DFT-r2SCAN gives As on N's site next to B on Ga's site in wurtzite GaN [P63mc] (charge 0, Cs symmetry, local vibrational mode: the 3rd highest of 5, in a phonon gap) a KE(N)/KE(mode) for N at 1.63 Å from defect B (higher ratio of 2 such atoms) of 0.28, a fractional contribution to the mode's kinetic energy from the smaller contributor of 2 nitrogen atoms 1.63 Å from the defect's boron of 0.25, a KE(defect B)/KE(mode) of 0.25, a squared amplitude of the normalised mass-weighted eigenvector on one N atom at a distance of 1.65 Å from the defect B of 0.05 and an angle between the c axis and the displacement of the defect B atom of 89 deg.